Simulation summary

Formula  Case  Theory  Remark  Quadrupole coupling C_Q of ¹⁷O [MHz]  Field-gradient asymmetry η
a-InGaZnO4 obtained at a quenching rate of 3 K ps⁻¹  O atom (bonded to 2 In and 1 Ga; 3.97 Å from the defect) at interstitial H (charge -1; as H on metal; nearest metals Ga at 1.6 Å, Zn at 2.0 Å, Zn at 2.4 Å, Ga at 3.1 Å and Zn at 3.1 Å)  r²SCAN  such values missed their lab check; a learned potential made the glass; usually not the lowest form at this charge  -5.11  0.70